{"compound": "amorphous SiO2 with 4.1 OH per nm²", "system": "reaction OH* + HCOOH → O2CH* + H2O, 1.45 nm² cell, gas at 10 Pa", "method": "transition-state theory on ωB97M-V//r²SCAN+rVV10", "remark": "r2SCAN+rVV10 missed its lab check on sticking probabilities; a higher saddle may lie on the way; an unconfirmed saddle; one patch of a glass that a learned potential made; other bonds change too; the slab has a lower form; with estimated vibrations", "activation energy of the reaction from the adsorbed state, from the local Arrhenius slope at 250 °C [eV]": 0.88, "log k (base 10, k in s⁻¹) for the surface reaction from the adsorbed state at 250 °C": 3.4, "log10(k_rev/s⁻¹) at 250 °C": 7.1, "log10 γ (γ = reaction probability per collision) at 250 °C": -6.6}
{"compound": "bare Mo(110)", "system": "reaction [O]* + MoCl5 → Cl* + [O]MoCl4 at a full inhibitor layer of butanoic acid (bound by nPrCOOH → C4H7O* + O* + ½ H2; 3.9 per nm²), 1.54 nm² cell, gas at 10 Pa", "method": "transition-state theory on rev-vdW-DF2//r²SCAN+rVV10", "remark": "not checked against measurements; the adsorbed precursor is ionized, so this holds only at about one per cell; with estimated vibrations", "activation energy of the reaction from the adsorbed state, from the local Arrhenius slope at 400 °C [eV]": 0.94, "log k (base 10, k in s⁻¹) for the surface reaction from the adsorbed state at 400 °C": 4.9}
{"compound": "amorphous Si₃N₄ with 4.3 NH₂ and 4.3 NH per 100 Å² of surface", "system": "reaction phenol → OPh* + H* (by O-H scission, opening one of the surface's Si-N bonds), 1.16 nm² cell, gas at 10 Pa", "method": "transition-state theory on rev-vdW-DF2//r²SCAN+rVV10", "remark": "this method missed its lab check on sticking probabilities; its edge-sharing tetrahedra may be unusually reactive; one patch of a glass that a learned potential made; the slab has a lower form", "activation energy of the reaction from the adsorbed state, from the local Arrhenius slope at 250 °C [eV]": 1.13, "log k (base 10, k in s⁻¹) for the surface reaction from the adsorbed state at 250 °C": 1.8, "log10(k_rev/s⁻¹) at 250 °C": -1.0, "base-10 logarithm of the per-site forward rate in s⁻¹ at 250 °C, assuming no reverse reaction": -2.7}
{"compound": "pristine TiN(100)", "system": "reaction Ru(tmm)(CO)3 → Ru(tmm)(CO)2* + CO* (Ru(tmm)(CO)3 = tricarbonyl(trimethylenemethane)ruthenium) at a full inhibitor layer of ethanol (bound by EtOH → C2H5O* + ½ H2; 6.7 per nm²), 1.78 nm² cell, gas at 10 Pa", "method": "transition-state theory on optB88-vdW//r²SCAN+rVV10", "remark": "not checked against measurements; its electronic state is in doubt; with estimated vibrations", "activation energy of the reaction from the adsorbed state, from the local Arrhenius slope at 250 °C [eV]": 2.29, "log k (base 10, k in s⁻¹) for the surface reaction from the adsorbed state at 250 °C": -10.8, "base-10 logarithm of the per-site forward rate in s⁻¹ at 250 °C, assuming no reverse reaction": -20.1}
{"compound": "amorphous Al2O3 with 7.2 OH per nm²", "system": "reaction O-H* + Hf(NMe2)4 → O-Hf(NMe2)3* + HNMe2 (Hf(NMe2)4 = tetrakis(dimethylamido)hafnium) at a full inhibitor layer of (dimethylamino)trimethylsilane (bound by SiMe3(NMe2) + H* → SiC3H9* + C2H7N; 2.7 per nm²), less one molecule per cell,, 1.11 nm² cell, gas at 10 Pa", "method": "transition-state theory on optB88-vdW//r²SCAN+rVV10", "remark": "not checked against measurements; one patch of a glass that a learned potential made; the slab has a lower form; with estimated vibrations", "activation energy of the reaction from the adsorbed state, from the local Arrhenius slope at 250 °C [eV]": 0.38, "log k (base 10, k in s⁻¹) for the surface reaction from the adsorbed state at 250 °C": 5.0, "log10(k_rev/s⁻¹) at 250 °C": 6.2, "log10 γ (γ = reaction probability per collision) at 250 °C": -1.9}
{"compound": "clean (110) facet of W", "system": "reaction Ta(NtBu)(NMe2)3 → C10H26N4Ta* + H* (by C-H scission; Ta(NtBu)(NMe2)3 = (tert-butylimido)tris(dimethylamido)tantalum) at a full inhibitor layer of aniline (bound by aniline → C6H6N* + ½ H2; 2.0 per nm²), 1.48 nm² cell, gas at 10 Pa", "method": "transition-state theory on rev-vdW-DF2//r²SCAN+rVV10", "remark": "not checked against measurements; with estimated vibrations", "activation energy of the reaction from the adsorbed state, from the local Arrhenius slope at 250 °C [eV]": 0.33, "log k (base 10, k in s⁻¹) for the surface reaction from the adsorbed state at 250 °C": 6.0, "log10(k_rev/s⁻¹) at 250 °C": 5.6, "log10 γ (γ = reaction probability per collision) at 250 °C": -5.7}
{"compound": "bare Ru(0001)", "system": "reaction Ru(EtCp)(dmpd) → C14H19Ru* + H* (by C-H scission; Ru(EtCp)(dmpd) = (2,4-dimethylpentadienyl)(ethylcyclopentadienyl)ruthenium) at a full inhibitor layer of acetylacetone (enol) (bound by Hacac → C5H7O2* + ½ H2; 2.5 per nm²), less one molecule per cell,, 1.57 nm² cell, gas at 10 Pa", "method": "transition-state theory on rev-vdW-DF2//r²SCAN+rVV10", "remark": "not checked against measurements; with estimated vibrations", "activation energy of the reaction from the adsorbed state, from the local Arrhenius slope at 250 °C [eV]": 0.43, "log k (base 10, k in s⁻¹) for the surface reaction from the adsorbed state at 250 °C": 9.9, "log10(k_rev/s⁻¹) at 250 °C": 5.2, "log10 γ (γ = reaction probability per collision) at 250 °C": -1.6}
{"compound": "bare Cu(111)", "system": "reaction [C6H5S]* + HfCl4 → Cl* + [C6H5S]HfCl3 at a full inhibitor layer of benzenethiol (bound by PhSH → C6H5S* + ½ H2; 5.4 per nm²), less one molecule per cell,, 1.48 nm² cell, gas at 10 Pa", "method": "transition-state theory on optB88-vdW//r²SCAN+rVV10", "remark": "not checked against measurements; from a constrained structure, not a true saddle; the products lie above the transition state; the top may be a constrained point on the way into the layer; with estimated vibrations", "activation energy of the reaction from the adsorbed state, from the local Arrhenius slope at 250 °C [eV]": 1.13, "log k (base 10, k in s⁻¹) for the surface reaction from the adsorbed state at 250 °C": 1.9, "log10 γ (γ = reaction probability per collision) at 250 °C": -11.4}
{"compound": "amorphous HfO2 with 6.7 OH per nm²", "system": "reaction O-H* + Hf(NMe2)4 → O-Hf(NMe2)3* + HNMe2 (Hf(NMe2)4 = tetrakis(dimethylamido)hafnium) at a full inhibitor layer of (diethylamino)trimethylsilane (bound by SiMe3(NEt2) + H* → SiC3H9* + C4H11N; 2.5 per nm²), less one molecule per cell,, 1.19 nm² cell, gas at 10 Pa", "method": "transition-state theory on rev-vdW-DF2//r²SCAN+rVV10", "remark": "not checked against measurements; from a constrained structure, not a true saddle; one patch of a glass that a learned potential made; the top may be a constrained point on the way into the layer; with estimated vibrations", "activation energy of the reaction from the adsorbed state, from the local Arrhenius slope at 250 °C [eV]": 0.39, "log k (base 10, k in s⁻¹) for the surface reaction from the adsorbed state at 250 °C": 8.3, "log10 γ (γ = reaction probability per collision) at 250 °C": -4.3}